Calculated properties

Calculations on Ir$_2$CoSb [I4/mmm, #139] with r2SCAN with spin-orbit coupling, self-consistent yield a magnetic anisotropy constant K (r²SCAN, self-consistent) of -3.96 MJ/m³ and a magnetocrystalline anisotropy energy (MAE) per magnetic atom from self-consistent r²SCAN calculations of -1.466 meV.

Calculations on HfFe4P2 [P42/mnm] with r2SCAN with spin-orbit coupling, self-consistent yield a magnetic anisotropy constant K (r²SCAN, self-consistent) of 0.75 MJ/m³ and a magnetocrystalline anisotropy energy (MAE) per magnetic atom from self-consistent r²SCAN calculations of 0.104 meV.

Calculations on CrGeI$_4$ [P2/m, #10] with r2SCAN with spin-orbit coupling, self-consistent (remark: hardly tested for such a crystal) yield a magnetic anisotropy constant K (r²SCAN, self-consistent) of 0.19 MJ/m³ and a magnetocrystalline anisotropy energy (MAE) per magnetic atom from self-consistent r²SCAN calculations of 0.242 meV.

With r2SCAN with spin-orbit coupling, self-consistent, we obtain for D019 Fe$_3$Ga a magnetic anisotropy constant K (r²SCAN, self-consistent) of -0.54 MJ/m³ and a magnetocrystalline anisotropy energy (MAE) per magnetic atom from self-consistent r²SCAN calculations of -0.055 meV.

With r2SCAN with spin-orbit coupling, self-consistent, we obtain for Hf2FeAl3 [Pmna] a magnetic anisotropy constant K (r²SCAN, self-consistent) of 0.22 MJ/m³ and a magnetocrystalline anisotropy energy (MAE) per magnetic atom from self-consistent r²SCAN calculations of 0.137 meV.

With r2SCAN with spin-orbit coupling, self-consistent, we obtain for FeCoIrPt [P4/mmm] a magnetic anisotropy constant K (r²SCAN, self-consistent) of 2.09 MJ/m³ and a magnetocrystalline anisotropy energy (MAE) per magnetic atom from self-consistent r²SCAN calculations of 0.348 meV.

With r2SCAN with spin-orbit coupling, self-consistent, we obtain for Fe$_5$CoGeP$_2$ [Pm, #6] a magnetic anisotropy constant K (r²SCAN, self-consistent) of 0.62 MJ/m³ and a magnetocrystalline anisotropy energy (MAE) per magnetic atom from self-consistent r²SCAN calculations of 0.081 meV.